Sc<sub>4</sub>C<sub>2</sub>SSe (P-6m2), (11-20) facet, 8.6 Å thick film by r2SCAN => EA 3.82 eV
manganese hexafluorotitanate (MnTiF<sub>6</sub>) (Fm-3m), (001) facet, 7.9 Å thick film by PBEsol+SOC => EA 5.19 eV
GaAuTe<sub>2</sub> (Ibam), 2D sheet, number of layers: 1 by rev-vdW-DF2 => EA 4.34 eV
KNa2P, (110) film, about 8 Å thick (on the ordered crystal's own axes), with Li for the outermost Na by r2SCAN => EA 2.59 eV
Al<sub>2</sub>Ga<sub>3</sub>P<sub>4</sub>Sb (Cm), (010) facet, 5.9 Å thick film by HISS => EA 4.83 eV
InBN2 (I-42d), (110) surface, 4.8 Å film by r2SCAN => EA 4.14 eV
InSbGeTe4 (R3m), sheet, 1 layer by r2SCAN+rVV10 (remark: doubtful) => EA 4.38 eV
Au<sub>2</sub>RhY (I-4m2), (100) facet, 8.3 Å thick film by HSE06 => EA 3.64 eV
Cs2RbMnO4 (Imm2), (100) surface, 15.7 Å film by r2SCAN+rVV10 => EA 1.56 eV
Mg<sub>3</sub>SSe<sub>2</sub> (Cc), (010) facet, 6.2 Å thick film by r2SCAN => EA 2.82 eV
AsNbO<sub>4</sub> (P-1), 2D sheet, number of layers: 1 by r2SCAN+D3(BJ)-ATM => EA 3.41 eV
SnRbCl<sub>2</sub>I (P2<sub>1</sub>/m), (001) facet, 8.2 Å thick film by PBEsol+D3(BJ) => EA 3.08 eV